AlSe2 [P63/mmc, No. 194] by r2SCAN+rVV10 (remark: doubtful) => electronic DOS in a window of about ±0.2 eV centered on the Fermi energy 0.327 states/eV per atom
W3MoSi2 [Fmm2], +2% uniaxial strain along [100], other dimensions held by DFT-PBEsol => electronic DOS in a window of about ±0.2 eV centered on the Fermi energy 0.640 states/eV per atom, strain-induced change in total energy 7.468 meV per atom, tension-positive uniaxial stress 8.177 GPa
SnSi5C2 [Pmm2] by DFT-HSE06 => electronic DOS in a window of about ±0.2 eV centered on the Fermi energy 0.196 states/eV per atom
HfVSe3Te [P3m1, No. 156] by vdW-DF2 => electronic DOS in a window of about ±0.2 eV centered on the Fermi energy 0.479 states/eV per atom, spin polarization near the Fermi level 82.87 %, highest spin magnetic moment among all atomic sites 1.361 μB